{"compound": "Ba5Fe4S11", "space_group": "Pmn21", "method": "r2SCAN+rVV10", "largest magnetic moment from the spin density integrated over an atomic sphere [Bohr magnetons]": 3.46, "energy change from the most favourable altermagnetic order to the most favourable competing order [meV per magnetic atom]": -15}